DFT results

crystal & system & theory & remark & result \\
\hline
a-SiO$_{2}$ after densification & reaction Si-O + HCl → Si-Cl + H-O of one molecule with one Si-O bond, reacted configuration for one typical 1.63 Å bond, starting first shell of attacked Si: 4 O, of departing O: 2 Si, starting angle at O 124° & r²SCAN+rVV10 & the glass is a bond-switching model; the attacked bond doesn't fully break & d(Si–O) between the attacked and leaving atoms 2.00 Å; distance between the attacked Si and the Cl of the molecule 2.10 Å; d(Cl_molecule–H_transferred) 2.46 Å; O(leaving)–H(transferred) distance 0.98 Å \\
HfSiO$_{4}$ glass & reaction Si-O + NH3 → Si-NH2 + H-O of one molecule with one Si-O bond, reacted configuration for one typical 1.62 Å bond, starting first shell of attacked Si: 4 O, of departing O: 2 Si, starting angle at O 133° & r²SCAN+rVV10 & a learned potential made the glass; other bonds change too; the search may have missed a lower form & d(Si–O) between the attacked and leaving atoms 3.32 Å; distance between the attacked Si and the N of the molecule 1.81 Å; d(N_molecule–H_transferred) 2.53 Å; O(leaving)–H(transferred) distance 0.98 Å \\
amorphous SiOₓ with x = 1.5 (modelled as Si44O66) & reaction Si-O + H2 → Si-H + H-O of one molecule with one Si-O bond, at one 1.66 Å bond picked for a low transition state, with the attacked Si bonded to 2 O and 2 Si, and the leaving O to 2 Si at an angle of 147° to the bond, in the product & r²SCAN+rVV10 & the glass is a bond-switching model & d(Si–O) between the attacked and leaving atoms 3.17 Å; distance between the attacked Si and the attacking H of the molecule 1.51 Å; distance between the attacking H of the molecule and the transferred H 1.55 Å; O(leaving)–H(transferred) distance 0.97 Å \\